- As1 Be1 Li1 (P4/nmm, no. 129): PBE0@PBE calculated energy gap 2.25 eV
- Hf1 S5 Se1 Sn2 (P3m1, no. 156), $\mathrm{P_{Se}}$ center, 1/4 substitution: DFT-r2SCAN (remark: doubtful: the moment doesn't fit the electron count, so bands are partly filled on this k-mesh) net spin magnetization integrated over the cell 0.778 Bohr magnetons, largest single-site spin moment (m$_{max}$) 0.240 Bohr magnetons
- Pd$_{4}$S (tetrapalladium sulfide) (P$\bar{4}$2$_{1}$c, no. 114), (100) surface, 7.7 Å thick film: DFT-r2SCAN density of states N(E) averaged over approximately E$_{F}$ ± 0.2 eV 0.601 states/eV per atom
- cassiterite (stannic oxide), (001) surface, 8.0 Å thick film: DFT-r2SCAN (remark: doubtful: it includes the strain energy of another functional's geometry) specific surface energy 2.30 J m-2